Simulation summary

| compound | system | method | remark | segregation energy ΔE_seg referenced to a like site 4.0 Å beneath the surface (negative values favour this site) [eV] |
|---|---|---|---|---|
| Zr_Ni defect 1.7 Å beneath the Ni/Si-terminated (111) surface of NiSi | unit cell with b < a < c, Zr leaves the site during geometry optimization | BEEF-vdW on rescaled rev-vdW-DF2 geometries | the same calculation in rev-vdW-DF2 missed its lab check on pure metals; a whole plane shifted sideways, so it may depend on the slab's size; metastable, as a structure with a displaced host atom lies lower; reference state: metastable, as a structure with a displaced host atom lies lower | -1.28 |